Calculated properties

Calculations on a top Cu atom (originally bonded to 3 Cl) carrying 1 NMe3 on CuCl(110) (surface area of 1.60 nm² per cell) with r2SCAN+rVV10 (remark: the whole slab distorted, so it may not be the real surface) yield a Cu Bader charge of 0.63 e, a total Bader charge of the ligands of 0.14 e, an outward atomic displacement of Cu of 0.72 angstrom, a d_min(Cu–surface) of 2.25 angstrom and a no. of Cu-surface bonds left of 3.
Calculations on the in-layer Cu interstitial defect in free-standing ML 1T-PtSe2 with hybrid DFT (HSE06) (remark: the same atoms are lower as another defect; such sites, shapes and spins missed their lab check) yield a Bader charge of the Cu atom in charge state 0 of 0.38 e, a net spin magnetic moment (q = -1) of 0.0 μ_B, a d_min(Cu–Se) in charge state -1 of 2.32 angstrom, a perpendicular height of the Cu atom above the sheet's outermost atomic plane for q = -1 of 0.37 angstrom and a Bader charge of the Cu atom in charge state -1 of 0.37 e.
Calculations on Cu on the Zn site in cubic ordered Mg0.25Zn0.75Se (space group P-43m) (chemically ordered alloy) with DFT (r2SCAN) yield a net atomic charge of Cu from Bader analysis, defect charge state +1 of 0.60 e, a net atomic charge of Cu from Bader analysis, defect charge state 0 of 0.58 e and a net atomic charge of Cu from Bader analysis, defect charge state -1 of 0.41 e.
Calculations on Cu at an interstitial site in rhombohedral perovskite lanthanum aluminium oxide with DFT (r2SCAN) yield a net atomic charge of Cu from Bader analysis, defect charge state +3 of 1.14 e, a net atomic charge of Cu from Bader analysis, defect charge state +2 of 1.01 e, a net atomic charge of Cu from Bader analysis, defect charge state +1 of 0.68 e and a net atomic charge of Cu from Bader analysis, defect charge state 0 of 0.63 e.